Calculated properties

reaction RuO(PhEt)* → RuO* + PhEt* on Ru(0001), PhEt: ethylbenzene | rev-vdW-DF2 (remark: DFT didn't follow the whole path; an earlier saddle may be higher) | Ru-C distance in the transition state (breaking bond): 3.43 Å | magnitude of the transition state's imaginary frequency (rigid slab): 79 cm-1 | net Bader charge on the adsorbate in the transition state: -1.00 e | zero-point correction to the forward barrier: -0.14 eV